Simulation summary

formula  space group  case  method  remark  N(E) within ~0.4 eV of EF [states/eV per atom]
Hf3Ni7  P-1  -  HSE06  -  0.413
CoNiGe4  Fmmm, orthorhombic  -  SOGGA  -  0.401
ordered Hf1.5Zr0.5BiP  P3m1, trigonal  -  MGGAC  -  0.293
WRh8  I4/mmm  -  LDA  -  1.040
Ba3Cu4P4  P-3m1, trigonal  strontium-on-barium substitution (site 2 of 2), 1 in 9  r2SCAN  -  0.402
Zr4RhGe  I422, tetragonal  antimony-on-germanium substitution, 1 in 4  BEEF-vdW  -  1.029
SrZn11  I41/amd  Ag substituting for Zn (site 3 of 3), 1 in 22  HSE06  -  0.184
La2Pt2In  P4/mbm, tetragonal  -  LDA  -  0.613
YNiP  P63/mmc, hexagonal  neutral yttrium antisite on the nickel site, 36-atom cell  LDA  doubtful: the average over energy may be far from the value at the Fermi level itself, and can even change the other way  0.508
AuSb4Te7  P-3m1  Sn substituting for Sb (site 2 of 2), 1 in 12  r2SCAN+rVV10  -  0.372
TaTi4C5  I4/m, tetragonal  neutral carbon vacancy (next to 1 Ta and 5 Ti), 30-atom cell  HISS  -  0.149
Zr3Se2  I4/mmm, tetragonal  carbon-on-selenium substitution, 3.85% C  LDA  -  0.600
Y3MoC3  Cmcm  neutral Y-on-Mo antisite, 28-atom cell  r2SCAN  -  0.342
Ti2MoAlC2  P63mc  neutral Al vacancy, 48-atom cell  r2SCAN+SOC  -  0.411
TaMoS3Se  Cm, monoclinic  fluorine-on-sulfur substitution (site 1 of 3), 1 in 18  HSE12s  -  0.343
Sr2CaPd3Sb4  C222  In substituting for Pd (8-fold site), 1 in 9  rev-vdW-DF2  -  0.388
V3C  Cmcm, orthorhombic  niobium-on-vanadium substitution (15-fold site), 1 in 18  HSE06  -  0.351
HfNb3V2N6  P3m1, trigonal  -  HSE12s  -  0.220
CaPtAs  P-6m2, hexagonal  neutral calcium vacancy (site 2 of 2), 36-atom cell  r2SCAN  doubtful  0.455
ThSiSe  I4/mmm, tetragonal  nickel-on-silicon substitution, 1 in 10  PBEsol  doubtful  0.322
Ga3Al3N5Sb  P3m1  O substituting for N (site 1 of 5), 5% O  rev-vdW-DF2  -  0.090
HfPd6Al  P4/mmm, tetragonal  zinc-on-palladium substitution (next to 4 Hf and 8 Pd), 1 in 24  HSE06  -  0.109
rock-salt CdO  -  -  PBEsol+D3(BJ)  -  0.303
YScB4  P6/mmm, hexagonal  calcium-on-yttrium substitution, 1 in 9  vdW-DF3-opt2  -  0.312